| compound | case | method | remark | core-level Co 2p3/2 binding energy (from the Fermi level, calibrated to one measured line) [eV] |
|---|---|---|---|---|
| bare CoSi2(111), ending in a Si-Co-Si trilayer | Co atom (in C2CoNO3; bonded to N and 2 C, and to Si and Co of the surface) of reacted Co(CO)3(NO) (split into C2CoNO3 (on Co and Si) and CO (on Co)), coverage 0.91 per nm² | PBEsol ΔSCF on r²SCAN+rVV10 geometries | its lab check passed, but had no case like this; its calibration, in a metal, may not carry over; other products may be lower; less sure for a transition metal in a compound | 779.94 |
| clean Co(0001) | surface Co atom (bonded to 9 Co, and to Si of the adsorbate; level with the adsorbate-free surface's top heavy atom; one of 3 alike) beside reacted SiH2I2 (split into SiH (on Co), H (on Co) and 2 × I (on Co)), adsorbed at a surface density of 1.19 × 10¹⁴ per cm² | r²SCAN ΔSCF on r²SCAN+rVV10 geometries | its lab check passed, but had no case like this; its calibration, in a metal, may not carry over; other products may be lower; about the mean of a spin-split line | 778.33 |